Task: estimate the DFT-HSE06 result for cobalt incorporated on the silicon sublattice in Hf3Si2 (space group #127) (1 in 12).
Answer: mean density of states in a window of roughly ±0.4 eV centred on EF 0.528 states/eV per atom